Computed values

Crystal, Space group, Theory, Remark, Result
IrSiO₄, No. 5, r2SCAN, -, largest atomic moment 0.25 μB; magnetisation 0.00 T; size of the spin polarisation at Fermi level 0.00 %; lead of parallel spins over the best other order -4 meV per magnetic atom
BiRuSiO₅, No. 15, r2SCAN, -, largest atomic moment 0.49 μB; magnetisation 0.00 T; lead of parallel spins over the best other order -108 meV per magnetic atom
Cu₃GaO₆, No. 206, r2SCAN, -, largest atomic moment 0.90 μB; magnetisation 0.00 T; lead of parallel spins over the best other order -25 meV per magnetic atom
La₂Co₄Cu₅Ag, No. 12, r2SCAN, the magnetic order is undecided, largest atomic moment 1.87 μB; magnetisation 0.35 T; size of the spin polarisation at Fermi level 23 %; lead of parallel spins over the best other order 1 meV per magnetic atom
Mg₃V₂O₅, No. 166, r²SCAN+U, -, largest atomic moment 2.18 μB; magnetisation 0.00 T; lead of parallel spins over the best other order -266 meV per magnetic atom
Ba₂AgC, No. 2, r2SCAN, the magnetic order is undecided, largest atomic moment 0.03 μB; magnetisation 0.01 T; size of the spin polarisation at Fermi level 4 %
FeScMoO₄, No. 74, r²SCAN+U, -, largest atomic moment 3.37 μB; magnetisation 0.00 T; lead of parallel spins over the best other order -107.4 meV per magnetic atom
FeGaMoO6, P-6m2, r²SCAN+U, -, largest atomic moment 3.85 μB; magnetisation 0.00 T; lead of parallel spins over the best other order -211 meV per magnetic atom
CuCo₂Se₃, No. 11, r²SCAN+rVV10, -, largest atomic moment 2.15 μB; magnetisation 0.00 T; lead of parallel spins over the best other order -81 meV per magnetic atom
A15 triniobium germanide, No. 223, r2SCAN, the magnetic order is undecided, largest atomic moment 0.09 μB; magnetisation 0.09 T; size of the spin polarisation at Fermi level 9 %; lead of parallel spins over the best other order 1.5 meV per magnetic atom
MoPO4, Cmcm, r²SCAN+U, -, largest atomic moment 1.76 μB; magnetisation 0.00 T; lead of parallel spins over the best other order -26 meV per magnetic atom
MgMn₂Pd₃, No. 67, r2SCAN, -, largest atomic moment 4.17 μB; magnetisation 0.00 T; size of the spin polarisation at Fermi level 0.00 %; lead of parallel spins over the best other order -79 meV per magnetic atom